First-principles data

formula, system, functional, remark, result
amorphous InGaZnO₄, "O atom (bonded to 3 Ga; 2.80 Å from the defect) at an O vacancy (charge 0; the missing O was bonded to 2 In, 1 Ga and 1 Zn; nearest metals Ga at 1.4 Å, In at 2.0 Å, Zn at 2.5 Å, In at 2.7 Å and Zn at 3.2 Å)", HSE06 on r²SCAN geometries, such values missed their lab check; a learned potential made the glass, ¹⁷O QCC (C_Q) 5.28 MHz
"hydroxylated m-HfO₂(1̄11) (2.3 terminal OH nm⁻², 2.3 bridging OH nm⁻²)", "reaction O-H* + Si(nPr)(OMe)3 → O-Si(nPr)(OMe)2* + MeOH (first ligand exchange), 1.31 nm² simulation cell", r²SCAN+rVV10, this method missed its lab check on barriers; a lower path may exist, "barrier height referenced to the adsorbed state 0.70 eV; apparent activation energy (TS relative to the separated reactants) -1.49 eV; reverse activation barrier measured from the adsorbed final state 1.40 eV; overall reaction barrier, maximum energy rise from any state to a subsequent state, including product desorption 1.22 eV"
adsorbed cyclo-C(CH₂)CCCCHCH on the (101̄5) surface of ruthenium, -, rev-vdW-DF2, this method missed its lab check, formation energy relative to CH₄(g) and H₂(g) 6.47 eV
OH-functionalized amorphous SiO₂ at 4.1 OH/nm², "etch step (*O)3SiF + FNO(g) → (*O)2SiF2 + *ONO (FNO breaking the Si-O back bond), Si center, neighbors before reaction F (1.58 Å), O (1.60 Å), O (1.61 Å) and O (1.63 Å), scission of the 1.60 Å bond, 1.45 nm² cell", rev-vdW-DF2//r²SCAN+rVV10, "not checked against measurements; one patch of a glass that a learned potential made; one site of one small amorphous model; the reference surface relaxed to a lower form; the surface is metastable, as it has a lower form", adsorption energy E_ads before reaction (negative = exothermic) -0.44 eV; E(product) − E(separated reactants) 0.02 eV; reaction energy ΔE at the best site identified (product minus isolated reactants) -1.31 eV